{"formula": "amorphous Si3N4 with 4.3 NH2 and 4.3 NH per nm², carrying the product of N-H* + Ru(C6H6)(chd) → N-Ru(C6H6)(chd·H)*", "case": "reaction Ru(C6H6)(chd·H)* + H2 → RuH(C6H6)* + chd·H2, 1.16 nm² cell, gas at 10 Pa", "xc": "transition-state theory on r2SCAN+rVV10", "remark": "not checked against measurements; a lower path may exist; a spin crossing wasn't calculated; its edge-sharing tetrahedra may be unusually reactive; one patch of a glass that a learned potential made; other bonds change too; the precursor's own reaction is doubtful; the product can fall back, so it assumes a further step that takes 1 s; the slab has a lower form; with estimated vibrations", "log10 of the net rate per site in s⁻¹, ignoring competing reactions (150 °C)": -5.0, "log10 of the net rate per site in s⁻¹, ignoring competing reactions (250 °C)": -6.1, "log10 of the net rate per site in s⁻¹, ignoring competing reactions (350 °C)": -5.3, "log10 of the net rate per site in s⁻¹, ignoring competing reactions (450 °C)": -3.5}
{"formula": "interstitial H in non-crystalline Ga-Zn oxide of metal ratio Ga:Zn = 5:1", "case": "charge +1, H bonded to an O whose Ga neighbours lie at 1.92 and 1.95 Å, next O at 1.8 Å from the H", "xc": "r2SCAN", "remark": "a learned potential made the glass; this method's wavenumbers just missed their lab check", "harmonic O-H stretch wavenumber [cm-1]": 3245, "O-H bond length [Å]": 0.989, "Bader charge of H [e]": 0.61}
{"formula": "gaseous TeBr3", "case": "name: tellurium tribromide", "xc": "r2SCAN-D4//ωB97X-D3(BJ)", "remark": "not checked against measurements", "vertical ionization energy [eV]": 8.59, "adiabatic ionization energy [eV]": 7.70, "vertical electron affinity [eV]": 2.77, "adiabatic electron affinity [eV]": 3.59, "anion vertical detachment energy [eV]": 3.62}
{"formula": "the aqueous cleavage of the Si-Si bond of SiF-Si at a corner of a ten-atom cage cut from silicon and capped with H, as on a (111) face (a cluster model of silicon) by HF", "case": "3 further explicit waters, etchant at 1 mol/L, associative path", "xc": "LC-ωPBE-D3(BJ)/SMD//B3LYP-D4", "remark": "this method missed its lab check; no saddle was found, so a constrained structure stands in for it", "Gibbs energy of the second transition state relative to the separated reactants (Si-Si breaks, 25 °C) [kJ/mol]": 115.5}
{"formula": "alpha-Al2O3", "sg": "R-3c", "case": "Ga on Al's site next to interstitial H, charge -1, C3 symmetry, local vibrational mode: the highest of 2, mainly a stretch of Ga-H", "xc": "r2SCAN", "share of the mode's kinetic energy (on the defect's H)": 0.98, "angle of the motion from the c axis (for the defect's H) [degrees]": 0}
{"formula": "BO* on Ir(211)", "xc": "r2SCAN+rVV10//rev-vdW-DF2", "remark": "the same calculation in rev-vdW-DF2 missed its lab check", "formation energy (against BH3(g), H2O(g) and H2(g)) [eV]": -2.83}
{"formula": "W substituting for Cu at the (101)[010] symmetric tilt grain boundary in θ-CuAl2", "case": "areal solute density 1.08 atoms/nm²", "xc": "RPBE", "remark": "not checked against measurements; a lower structure of the clean boundary exists", "segregation energy from the same sort of site in bulk CuAl2 (negative if bound) (most stable site) [eV]": -0.11}
{"formula": "reaction GaBr3(CO)(g) + e⁻ → GaBr3⁻(g) + CO⁺(g) + e⁻", "xc": "ωB97M-V//ωB97X-D3(BJ)", "remark": "not checked against measurements", "thermochemical threshold energy at 0 K [eV]": 12.42}
{"formula": "Si2N2O (amorphous, surface groups per nm²: 1.7 NH2, 3.4 OH, 3.4 NH)", "case": "etch step (*NH)2(*O)Si(OH) + HF(g) + H2O(g) → (*NH)(*O)SiF(OH) + *NH2 + H2O(g) (HF breaking the Si-N back bond, with H2O as the proton's relay), Si site with initial bond lengths Si-O 1.62, 1.66 Å and Si-N 1.70, 1.73 Å, breaking the 1.73 Å bond, 1.18 nm² cell", "xc": "transition-state theory on rev-vdW-DF2//r2SCAN+rVV10", "remark": "r2SCAN+rVV10 missed its lab check on barriers; its edge-sharing tetrahedra may be unusually reactive; one patch of a glass that a learned potential made; one site of one small amorphous model; the surface is metastable, as it has a lower form", "log10 of the rate constant of crossing the barrier in s⁻¹ (from the adsorbed state, 25 °C)": -5.5, "log10 of the rate constant of crossing the barrier in s⁻¹ (from the adsorbed state, 250 °C)": 1.6, "log10 of the rate constant of crossing the barrier in s⁻¹ (from the adsorbed state, 600 °C)": 5.2}
{"formula": "elemental rhodium (Rh)", "sg": "Fm-3m", "case": "under [100] uniaxial compressive stress", "xc": "r2SCAN", "remark": "past the first instability in r2SCAN", "transverse strain (along [010], at 12% compressive strain) [%]": 5.4, "transverse strain (along [010], at 13% compressive strain) [%]": 6.1, "transverse strain (along [010], at 14% compressive strain) [%]": 6.9}
{"formula": "elemental ruthenium (Ru)", "sg": "Fm-3m", "case": "Hf_Ru at the (111) intrinsic stacking fault", "xc": "r2SCAN (VASP)", "Bader charge of Hf (on the site nearest the fault plane) [e]": 1.6, "shortest Hf-Ru distance (on the site nearest the fault plane) [Å]": 2.705, "displacement of Hf off its site (on the site nearest the fault plane) [Å]": 0.05, "Bader charge of Hf (far from the fault) [e]": 1.6, "shortest Hf-Ru distance (far from the fault) [Å]": 2.748, "displacement of Hf off its site (far from the fault) [Å]": 0.00}
{"formula": "NbPd2", "sg": "Immm", "case": "r²SCAN geometry, a < b < c setting", "xc": "LAK + Boltzmann transport with a constant mean free path", "remark": "the same calculation in r2SCAN missed its lab check; the mean Hall coefficient's sign depends on the scattering that is assumed; so anisotropic that a polycrystal's value can lie far from the mean", "ordinary weak-field Hall coefficient at 295 K (negative if electron-like) (field along a) [×10⁻¹⁰ m³/C]": -0.980, "ordinary weak-field Hall coefficient at 295 K (negative if electron-like) (field along b) [×10⁻¹⁰ m³/C]": -1.15, "ordinary weak-field Hall coefficient at 295 K (negative if electron-like) (field along c) [×10⁻¹⁰ m³/C]": 1.02, "ordinary weak-field Hall coefficient at 295 K (negative if electron-like) (averaged over directions) [×10⁻¹⁰ m³/C]": -0.371}
{"formula": "In-Ga-O in the amorphous phase (In:Ga at. ratio 1:5)", "case": "H atom (neighbours Ga at 2.18 Å (which has 4 O); nearest O at 2.46 and 2.51 Å) with the most spin in its sphere at interstitial H (charge 0; as H on metal; nearest metals Ga at 2.2 Å, Ga at 2.9 Å, In at 3.1 Å, Ga at 3.3 Å and Ga at 3.3 Å)", "xc": "HSE06 on r2SCAN geometries", "remark": "a learned potential made the glass; the structure isn't a minimum in HSE06; this form is never the stable one in HSE06", "net s spin on the atom (in its PAW sphere) [electrons]": 0.357}
{"formula": "amorphous InGaZnO4", "case": "O atom (neighbours Ga at 1.85 Å (which has 5 O), In at 2.08 Å (4 O), In at 2.10 Å (6 O); 3.79 Å from the defect) at an O vacancy (charge 0; the missing O was bonded to 3 In and 1 Ga; nearest metals In at 1.9 Å, In at 2.0 Å, In at 2.5 Å, Ga at 2.5 Å and Ga at 2.9 Å)", "xc": "r2SCAN", "remark": "not checked against measurements; a learned potential made the glass; with the core hole its sign may differ", "initial-state O 1s binding-energy shift (relative to its element's mean in the defect-free film) [eV]": -0.11, "initial-state O 1s binding-energy shift (relative to the same atom without the defect) [eV]": -0.61}
{"formula": "tBuCOOH adsorbed on Si0.5Ge0.5(100)-(2×1), with one H on each dimer atom", "case": "coverage 0.82 per nm², intact", "xc": "ωB97M-V//r2SCAN+rVV10", "remark": "not checked against measurements; one random arrangement of the alloy; at best metastable, as a reacted form is lower in r2SCAN+rVV10", "adsorption energy (negative if bound) [eV]": -0.48}
{"formula": "Sc-V co-doped m-ZrO2 (P21/c), 9.38 cat% Sc and 9.38 cat% V", "case": "cell and ions relaxed to zero stress, single Zr26Sc3V3O64 SQS cell", "xc": "r2SCAN", "remark": "not checked against measurements", "shortest edge of the pseudocubic cell [Å]": 5.121, "middle edge of the pseudocubic cell [Å]": 5.152, "longest edge of the pseudocubic cell [Å]": 5.365}
{"formula": "NiAs-type scandium monotelluride", "sg": "P63/mmc", "case": "at the r2SCAN equilibrium geometry", "xc": "PBEsol + Boltzmann transport with a constant mean free path", "remark": "not checked against measurements; without dispersion, so weakly bound layers or chains may lie too far apart", "transverse orbital magnetoresistance Δρ/ρ (averaged over three axes, with field times mean free path at 100 T nm) [%]": 0.71, "transverse orbital magnetoresistance Δρ/ρ (averaged over three axes, with field times mean free path at 1000 T nm) [%]": 22, "longitudinal orbital magnetoresistance Δρ/ρ (averaged over three axes, with field times mean free path at 100 T nm) [%]": 0.29, "longitudinal orbital magnetoresistance Δρ/ρ (averaged over three axes, with field times mean free path at 1000 T nm) [%]": 9.5}
{"formula": "zinc-blende AlAs", "sg": "F-43m", "case": "Sb on Al's site, neutral, 1e20 defects/cm³", "xc": "r2SCAN + T-matrix and Boltzmann transport", "remark": "this method missed its lab check", "lattice thermal conductivity at 300 K (with only the defect's mass change) [W/(m K)]": 41.0, "lattice thermal conductivity at 300 K (with only the defect's force-constant change) [W/(m K)]": 26.9}
{"formula": "amorphous Al2O3 film on amorphous InGaZnO4", "case": "mean line of the regular Zn atoms inside the amorphous InGaZnO4 in a stack", "xc": "HSE06 ΔSCF", "remark": "one small model of the interface", "core-level Zn 2p3/2 binding energy (from the valence band maximum of amorphous InGaZnO4, calibrated to one measured line) [eV]": 1019.09}
{"formula": "monoclinic (P21/c) HfO2 with Mg on 3.12% of the cation sites and compensating vacancies on 1.56% of the O sites", "case": "clamped to the polar phase's (001) plane at -2% biaxial strain, in its own lowest orientation, one quasi-random Hf31MgO63 cell", "xc": "r2SCAN+rVV10", "remark": "not checked against measurements", "mean static permittivity (at fixed strain)": 16.2, "static permittivity normal to the film (at fixed strain, with its long axis along the film's normal and its twofold axis in the film's plane)": 14.2, "mean optical permittivity": 4.55, "lowest principal static permittivity (at fixed strain)": 13.7, "middle principal static permittivity (at fixed strain)": 17.0, "highest principal static permittivity (at fixed strain)": 17.9}
{"formula": "amorphous mixed oxide of indium, gallium and zinc in the atomic proportions 3:1:2", "case": "O atom (bonded to 3 In at 2.04 to 2.13 Å), pristine, quenched model 6", "xc": "r2SCAN with semicore states", "remark": "such values missed their lab check; a learned potential made the glass", "quadrupole coupling C_Q of ¹⁷O [MHz]": 6.07}
{"formula": "OH⁻ attack on the H-rich nitride or polysilazane model cluster SiH3-NHSiH3 in water with rupture of the Si–N bond", "case": "with 3 extra explicit water molecules and 1 M etchant, via an associative route", "xc": "PBE0-D3(BJ)/SMD//B3LYP-D4", "remark": "this method missed its lab check; ωB97M-V's Si-N barriers are far below those from measured etch rates", "Gibbs energy barrier at 25 °C (largest rise from the reactants or any minimum reached first) [kJ/mol]": 45.4, "log10 of the Eyring rate per bond in s⁻¹ (25 °C, 1 mol/L of etchant)": 4.8}
{"formula": "elementary step cyclo-C5* → CCCCC* on the Mo(110) surface", "case": "ring-C5: a ring of bare carbon atoms", "xc": "optB88-vdW//rev-vdW-DF2", "remark": "not checked against measurements", "reaction energy (each species adsorbed separately) [eV]": -1.29}
{"formula": "Br-terminated Si(100)-(2×1), one Br per dimer atom", "case": "etch step (*Si)2SiBr2 → the surface without it + SiBr2(g) (SiBr2 leaving; once the site has reacted with 1 HBr), simulation cell with a 1.18 nm² cross-section parallel to the surface", "xc": "r2SCAN+rVV10", "remark": "this method missed its lab check on barriers; includes the strain of a crowded layer", "activation barrier [eV]": 1.91, "reverse barrier (from the adsorbed products) [eV]": 0.14, "overall barrier (largest rise from any state to a later one, desorption included) [eV]": 2.32}
{"formula": "short-circuited thin-film capacitor of (001)-oriented P4mm BaTiO3 contacted by the SrO planes of two SrVO3(001) electrodes", "case": "TiO2-terminated film of 17 cation planes, cubic perovskite SrVO3 electrodes coherently strained to the film, sharp interfaces, monodomain", "xc": "r2SCAN+rVV10", "remark": "not checked against measurements; carriers spilled into the film in r2SCAN+rVV10, so barriers and fields reflect a pinned band edge, not the interface", "out-of-plane polarization in the film's middle as a share of the bulk's [%]": 76}
{"formula": "solid In(C17H32N3)(Me)2 (C17H32N3 has SMILES CCN(CC)C(=NC1CCCCC1)[N-]C1CCCCC1)", "case": "molecular solid, space group: C2/c, formula units per primitive cell: 2, packing: hypothetical, from the Al analog", "xc": "r2SCAN+rVV10//rev-vdW-DF2", "remark": "the same calculation in rev-vdW-DF2 missed its lab check on differences between like compounds; the real compound may be bridged, and far less volatile", "static sublimation energy (no vibrations) [kJ/mol]": 135.2, "sublimation enthalpy at 298 K (estimated as the static energy minus 2RT) [kJ/mol]": 130.2}
{"formula": "amorphous SiO2 with 4.1×10¹⁴ F atoms/cm²", "case": "ligand transfer F* + Si(CH3)4 → CH3* + SiF(CH3)3, which hands CH3 to a top Si atom (originally bonded to 3 O and 1 F), simulation cell with a 1.45 nm² cross-section parallel to the surface", "xc": "r2SCAN+rVV10", "remark": "one patch of a glass that a learned potential made", "C-Si distance at the transition state (a bond that the reaction forms) [Å]": 1.99, "Si-F distance at the transition state (a bond that the reaction forms) [Å]": 2.19, "Si-C distance at the transition state (a bond that the reaction breaks) [Å]": 2.25, "F-Si distance at the transition state (a bond that the reaction breaks) [Å]": 1.75, "lower bound on the transition state's imaginary frequency [cm-1]": 183}
{"formula": "Na–I pair (neutral atoms, isolated)", "case": "lowest state identified, atoms colliding head-on, vs. initial relative kinetic energy", "xc": "scalar-relativistic Hartree-Fock", "remark": "not checked against measurements", "distance of closest approach (at 1 eV) [Å]": 1.992, "distance of closest approach (at 3 eV) [Å]": 1.872, "distance of closest approach (at 10 eV) [Å]": 1.625, "distance of closest approach (at 30 eV) [Å]": 1.316, "distance of closest approach (at 100 eV) [Å]": 1.007, "distance of closest approach (at 300 eV) [Å]": 0.770}
{"formula": "wurtzite Al0.83Sc0.17N with Y on 8.33% of the cation sites", "case": "stress-free, one quasi-random Al36Sc8Y4N48 cell", "xc": "PBEsol", "remark": "not checked against measurements", "lattice constant a [Å]": 3.252, "lattice constant c [Å]": 5.023}
{"formula": "BHOH(ads) → BH(ads) + OH(ads) on W(110)", "xc": "r2SCAN+rVV10//rev-vdW-DF2", "remark": "the same calculation in rev-vdW-DF2 missed its lab check", "activation barrier from the adsorbed reactant [eV]": 1.02}
{"formula": "SiO2 layer on Si(111) (model no. 2)", "case": "Si dangling bond (backed by three Si, a centre of the Pb family) near the interface, d_int = 1.1 Å (in Si, from interface #2)", "xc": "r2SCAN", "remark": "one site in one model; the same calculation in HSE06 failed its lab check", "transition level above valence band of Si (0/-1) [eV]": 0.74}
{"formula": "HfO2 in the centrosymmetric, antipolar orthorhombic Pbca structure", "case": "in-plane cell vectors of the polar phase's (101) plane scaled by -2% biaxial strain, own orientation of lowest energy", "xc": "PBEsol", "remark": "not checked against measurements", "shortest edge of the pseudocubic cell [Å]": 4.917, "middle edge of the pseudocubic cell [Å]": 5.032, "longest edge of the pseudocubic cell [Å]": 5.211}